First-principles data

PBE0-D3(BJ) run on gas-phase reaction Al(NMe2) → Al + NMe2 finished: Al-N distance to the leaving ligand in the reactant = 1.804 Å, total Wiberg-Mayer bond order to the leaving ligand = 0.97, relaxed force constant of the bond that breaks = 319 N/m, Bader charge on the leaving ligand in the reactant = -0.82 e, electronic dissociation energy to unrelaxed fragments = 360 kJ/mol
r2SCAN+rVV10 run on H2S on AlN(0001) with 75% of top Al sites capped by NH2 and 25% by NH3, coverage 1.00 × 10¹⁴ cm⁻², molecular state (remark: the slab has an unscreened polarization field) finished: shortest hydrogen bond (S-H···N, from the adsorbate's H to the acceptor) = 2.15 Å, largest change in S-H bond length on adsorption = 0.020 Å
rev-vdW-DF2 run on O in place of one N atom 4.8 Å below the N-terminated ε-TaN(10-11) surface finished: height of O above the clean surface's top atoms = -4.79 Å, displacement of O from the lattice site = 0.01 Å, distance from O to the nearest Ta = 2.06 Å, Bader charge of O = -1.31 e, largest displacement of a host atom = 0.05 Å
r²SCAN run on Ga-Zn-O in the amorphous phase (Ga:Zn at. ratio 5:1), Zn atom (bonded to 4 O; to 5 O without the defect; 2.74 Å from the defect) at an O vacancy holding one H (charge -1; as H on metal; the missing O was bonded to 3 Ga; nearest metals Ga at 1.3 Å, Ga at 2.0 Å, Ga at 2.4 Å, Ga at 3.0 Å and Ga at 3.5 Å) (remark: such values missed their lab check; a learned potential made the glass; metals trap two of the electrons, and in HSE06 such forms are almost never as stable as charge +1) finished: quadrupole coupling C_Q of ⁶⁷Zn = -24.7 MHz, field-gradient asymmetry η = 0.76
HSE06 run on tetragonal SrTiO3 [I4/mcm, #140], vacancy–vacancy defect pair (v_O–v_Ti), charge -1, spin 1/2, on the O site with 4 Sr and 2 Ti at a mean 2.49 Å, about C1 symmetry, nucleus: Ti with 6 O at 1.84 to 2.03 Å, 2.0 Å from the atom with the most spin (remark: this charge is never the stable one; some of the distortion may be the host's own) finished: isotropic ⁴⁷Ti hyperfine coupling a = 3.81 MHz, axial ⁴⁷Ti hyperfine coupling b (A∥ = a + 2b) = -0.43 MHz, quadrupole coupling eQVzz/h of ⁴⁷Ti = -17.4 MHz, field-gradient asymmetry η = 0.81, net spin on the atom (in its Voronoi cell) = -0.037 electrons, net s spin on the atom (in its PAW sphere) = -0.002 electrons
r2SCAN+rVV10 run on gaseous tris(dimethylamino)silane (SiH(NMe2)3), C atom (bonded to 3 H and N; one of 6 alike), isolated molecule finished: shortest bond length C-H = 1.09 Å, longest bond length C-H = 1.10 Å, bond length C-N = 1.45 Å
r2SCAN+rVV10 run on amorphous Ta2O5 surface with 4.7 OH groups per nm² after chemisorption of Mo(CO)6 as Mo(CO)5* with elimination of CO, reaction Mo(CO)5* + H2 → Mo(CO)4(H2)* + CO, slab cell with a surface area of 1.27 nm² (remark: not checked against measurements; one patch of a glass that a learned potential made; the adsorbed and transition states count from slightly different forms of the surface; the ligand could probably leave far faster unaided; the reference surface relaxed to a lower form; the saddle may be that of another motion; the slab has a lower form) finished: activation barrier (from the adsorbed state) = 1.07 eV
optB88-vdW//r2SCAN+rVV10 run on amorphous SiO2 with 4.1 OH per nm², reaction [C5H9O2]* + HfCl4 → Cl* + [C5H9O2]HfCl3 at a full inhibitor layer of pivalic acid (bound by tBuCOOH + OH* → C5H9O2* + H2O; 2.8 per nm²), 1.45 nm² cell (remark: not checked against measurements; a higher saddle may lie on the way; one patch of a glass that a learned potential made; the slab has a lower form) finished: transition-state energy (relative to the separated reactants) = -0.08 eV, activation barrier (from the adsorbed state) = 1.09 eV
LDA + Kubo-Greenwood on PBEsol geometries run on TiSi2 [Cmcm, #63], randomly distributed O interstitials, mean over directions with stationary atoms, 12.1 defects for every 100 sites of the host lattice (remark: not checked against measurements; a cell changed shape, which a film might not allow) finished: residual resistivity = 167 μΩ cm, residual resistivity per defect concentration = 14 μΩ cm per % of sites
RPBE run on B solute at the CSL-matched Cu(111)‖Ru(0001) interface, areal solute density 1/0.72 nm⁻², commensurate 13:12 surface cells, θ = 16.1°, ε(Ru) = -2.7%, -2.7% (remark: the same calculation in r2SCAN missed its lab check; an idealized interface, with no sites tried inside the Ru; the conductor would break within itself first) finished: Rice-Wang change in the work of separation per solute atom (negative if embrittling) (solute on the Ru fracture surface) = 0.30 eV
r2SCAN+rVV10 run on antiparallel SnS2 bilayer at the midpoint of the sliding path from AbC AcB to AbC BaC, registry given bottom first, anions in caps, applied E_z = D/ε0 with z pointing up, frozen ions (remark: not checked against measurements) finished: energy relative to AbC AcB stacking at 2 V/nm = 16.49 meV per unit cell
ωB97X-D3(BJ) run on gaseous NbI5⁻, doublet, anion of: niobium pentaiodide finished: Hirshfeld charge on the Nb atom = 0.36 e, least positive Hirshfeld charge on one I atom = -0.33 e, most positive Hirshfeld charge on one I atom = -0.21 e, Hirshfeld spin population on the Nb atom = 0.83, lowest Hirshfeld spin population on one I atom = -0.01, highest Hirshfeld spin population on one I atom = 0.06
rev-vdW-DF2//r2SCAN+rVV10 run on surface-fluorinated monoclinic ZrO2(-111) (F coverage: 18.0 atoms/nm²), ligand transfer F* + BCl3 → Cl* + BFCl2, which hands Cl to a top Zr atom (originally bonded to 5 F and 3 O), A = 1.33 nm² per surface cell (remark: not checked against measurements; the starting site has a lower form; the surface is metastable, as it has a lower form) finished: adsorption energy before reaction (negative if bound) = -0.33 eV, reaction energy (from the separated reactants to the separated products) = -0.15 eV, reaction energy (from the separated reactants to the adsorbed products, before desorption) = 0.21 eV
r²SCAN run on amorphous In-Ga-Zn oxide (In:Ga:Zn = 2:1:1), Zn atom (bonded to 4 O; 2.68 Å from the defect) at an O vacancy (charge +2; the missing O was bonded to 1 In, 1 Ga and 2 Zn; nearest metals Zn at 1.9 Å, Ga at 2.0 Å, In at 2.0 Å, Zn at 2.7 Å and Zn at 3.7 Å) (remark: such values missed their lab check; a learned potential made the glass; includes a lasting rearrangement of the glass; the sign means little, as η is near 1) finished: quadrupole coupling C_Q of ⁶⁷Zn = 20.6 MHz, field-gradient asymmetry η = 0.93
HSE06 (partly with r2SCAN force constants) + T-matrix and Boltzmann transport run on ZnInGaO4 [R3m, #160], interstitial H atom (H_i), modeled as ordered, 1 x 10^20 defects per cm^3 of charge +1, ignoring phonon scattering by free carriers, mean over all directions (remark: the same calculation in r2SCAN missed its lab check on dopants that give free carriers; the defect's scattering is probably a little low; the real, disordered material conducts heat much less well; rough, as an atom is too loosely held to be harmonic) finished: lattice thermal conductivity at 200 K = 30.0 W/(m K), lattice thermal conductivity at 400 K = 14.3 W/(m K), lattice thermal conductivity at 600 K = 9.51 W/(m K)
r²SCAN run on amorphous In-Ga-Zn oxide (In:Ga:Zn = 2:2:1), Ga atom (bonded to 4 O; 3.45 Å from the defect) at interstitial H (charge -1; as a hydroxyl; nearest metals Ga at 2.7 Å, In at 2.7 Å, In at 2.8 Å, In at 2.9 Å and In at 3.1 Å) (remark: such values missed their lab check; a learned potential made the glass; metals trap two of the electrons, and in HSE06 such forms are almost never as stable as charge +1; the sign means little, as η is near 1) finished: quadrupole coupling C_Q of ⁷¹Ga = 16.5 MHz, field-gradient asymmetry η = 0.92
r²SCAN run on amorphous In-Ga-Zn oxide (In:Ga:Zn = 5:1:3), In atom (bonded to 4 O; to 5 O without the defect; 2.58 Å from the defect) at an O vacancy (charge +2; the missing O was bonded to 4 In; nearest metals In at 2.1 Å, In at 2.4 Å, In at 2.5 Å, In at 2.6 Å and Zn at 3.7 Å) (remark: such values missed their lab check, which had only other elements; a learned potential made the glass) finished: quadrupole coupling C_Q of ¹¹⁵In = 328 MHz, field-gradient asymmetry η = 0.38
r2SCAN+rVV10 run on polar orthorhombic (Pca21) Hf0.5Zr0.5O2 with Zn on 3.12% of the cation sites and compensating vacancies on 1.56% of the O sites, (111) film at -2% biaxial strain, one quasi-random Zr16Hf15ZnO63 cell finished: mean Bader charge of Zn = 1.37 e, mean Bader charge of Hf = 2.72 e, mean Bader charge of Zr = 2.69 e, mean Bader charge of O = -1.35 e
r²SCAN run on near-interfacial V_O in an amorphous HfO2/InGaZn4O7 bilayer, both layers amorphous, 1.8 Å into the amorphous HfO2 from interface 1, total charge +2, reaction: H in the O vacancy + H on a nearby anion → the vacancy + H2 (remark: one path at one site in one model; may include a change elsewhere in the stack; the reactants have a lower arrangement; only H's modes are counted, with one too many at the saddle; not checked against measurements) finished: zero-point correction to the forward barrier (with hydrogen) = -0.003 eV, zero-point correction to the forward barrier (with deuterium) = -0.002 eV, zero-point correction to the reverse barrier (with hydrogen) = 0.019 eV, zero-point correction to the reverse barrier (with deuterium) = 0.013 eV, zero-point correction to the reaction energy (with hydrogen) = -0.021 eV, zero-point correction to the reaction energy (with deuterium) = -0.015 eV
transition-state theory on r2SCAN+rVV10 run on bare Ru(0001), reaction [C2H3O2]* + Hf(NMe2)4 → NMe2* + [C2H3O2]Hf(NMe2)3* (Hf(NMe2)4 = tetrakis(dimethylamido)hafnium) at a full inhibitor layer of acetic acid (bound by AcOH → C2H3O2* + ½ H2; 7.6 per nm²), 1.57 nm² cell, gas at 10 Pa (remark: not checked against measurements; from a constrained structure, not a true saddle; the final products' energy is unknown; with estimated vibrations) finished: log10 of the net rate per site in s⁻¹, ignoring competing reactions (150 °C) = -55.4, log10 of the net rate per site in s⁻¹, ignoring competing reactions (250 °C) = -46.1, log10 of the net rate per site in s⁻¹, ignoring competing reactions (350 °C) = -39.8
DD-r2SCAN run on beta-Ga2O3 [C2/m], Te on O's site, in its lowest form at each charge (remark: not checked against measurements) finished: transition level above valence band (+2/0) = 2.89 eV, pressure coefficient of the transition level's height above the valence band (+2/0) = 16 meV/GPa, pressure coefficient of the transition level's depth below the conduction band (+2/0) = 29 meV/GPa
r²SCAN run on O-site F dopant in amorphous InGaZnO (In/Ga/Zn = 3/1/2), q = +1, fluoride, d(F–Zn) = 2.02 Å, d(F–In) = 2.13 Å, 2.18 Å (remark: a learned potential made the glass) finished: highest harmonic wavenumber of the defect's atoms, with the host held = 436 cm-1, Bader charge of that F = -0.79 e
ωB97M-V//ωB97X-D3(BJ) run on the gas-phase dissociation Al(vinyl)Cl⁻ → AlCl + C2H3⁻ (remark: not checked against measurements) finished: dissociation energy at 0 K = 2.69 eV
RPBE run on Ti on the Ru site at the Σ3 (111)[1-10] symmetric tilt grain boundary of CsCl-type RuAl, number of solute atoms per unit GB area = 1.62 nm⁻² (remark: not checked against measurements) finished: segregation energy from the same sort of site in bulk RuAl (negative if bound) (most stable site) = -0.66 eV
HSE06 (partly with r2SCAN force constants) + T-matrix and Boltzmann transport run on diamond-cubic Ge [Fd-3m, #227], substitutional S atom (S_Ge), charge state 0, 1×10²⁰ defects per cm³ (remark: the same calculation in r2SCAN missed its lab check; rough, as its electronic state depends on the k-points; the force constants are rough) finished: mean phonon-defect scattering rate from the force-constant change alone (0.5 THz) = 0.20 ns⁻¹, mean phonon-defect scattering rate from the force-constant change alone (1 THz) = 4.1 ns⁻¹, mean phonon-defect scattering rate from the force-constant change alone (1.5 THz) = 38 ns⁻¹, mean phonon-defect scattering rate from the force-constant change alone (2 THz) = 96 ns⁻¹, mean phonon-defect scattering rate from the force-constant change alone (3 THz) = 45 ns⁻¹, mean phonon-defect scattering rate from the force-constant change alone (4 THz) = 150 ns⁻¹
transition-state theory on r2SCAN+rVV10 run on clean molybdenum (110) surface, reaction MoOCl4 → MoOCl3* + Cl* at a full inhibitor layer of butanal (bound by butanal → C4H7O* + ½ H2; 5.9 per nm²), less one molecule per cell,, lateral cell area 1.54 nm², under 10 Pa of gas (remark: not checked against measurements; from a constrained structure, not a true saddle; the adsorbed precursor is ionized, so this holds only at about one per cell; the rate leaves out the wait in a deeper state, so may be far too fast; the top may be a constrained point on the way into the layer; with estimated vibrations) finished: log10 of the prefactor of the reaction from the adsorbed state in s⁻¹ (400 °C) = 12.6, log10 of the rate constant of the reaction from the adsorbed state in s⁻¹ (400 °C) = 7.4
ωB97M-V//ωB97X-D3(BJ) run on cleavage of free SiFI⁺ into SiI and F with the charge retained on the F fragment (remark: not checked against measurements) finished: dissociation energy at 0 K = 14.18 eV
LDA on r2SCAN+rVV10 geometries run on substrate-free HfO2 film 8 cation layers thick, cut parallel to the (100) plane of the tetragonal P42/nmc crystal, Miller indices referred to a 3.6 × 3.6 × 5.2 Å cell, NH substituted for O, 1 per 37 Å² surface cell on each side (remark: not checked against measurements; the film left that phase as it relaxed, and what it became depends on the search; rough, as the bare film leaves this phase) finished: energy change from the bare film (per O replaced by NH, taking up NH3 and giving off H2O, negative if favorable) = 1.093 eV
rev-vdW-DF2 run on single Ag adatom on Si(100)-(2×1):H (1 H per Si dimer atom) (remark: the same calculation in r2SCAN+rVV10 missed its lab check on metal adatoms; it lies within the top layers, so is no ordinary adatom) finished: adsorption energy from the free atom (negative if bound) = -1.000 eV
ωB97X-D3(BJ) run on reactant complex of the gas-phase oxidative addition Ru(tmm)(CO)2 + HI → RuH(tmm)I(CO)2, singlet; tmm: trimethylenemethane finished: entropy at 298 K and 1 bar relative to the separated reactants = -132.8 J/(mol K), total Hirshfeld charge on the first reactant's atoms = -0.19 e
transition-state theory on ωB97M-V//PBE0-D3(BJ) run on gas-phase reaction GaCl2(NHtBu) → GaCl2(NH2) + Me2C=CH2 (remark: not checked against measurements) finished: log10 of the high-pressure rate constant in s⁻¹ (200 °C) = -18.9, log10 of the high-pressure rate constant in s⁻¹ (300 °C) = -13.2, log10 of the high-pressure rate constant in s⁻¹ (400 °C) = -9.2
r2SCAN+rVV10 run on wurtzite AlN alloyed with Sc at 33.3% of the cation sites, film orientation (0001), biaxial strain 0%, one Al32Sc16N48 SQS, switching path: uniform, via layered hexagonal (remark: not checked against measurements) finished: switching barrier = 228.8 meV per formula unit, energy of the reversed state relative to the start, with the dopants left in place = 1.3 meV per formula unit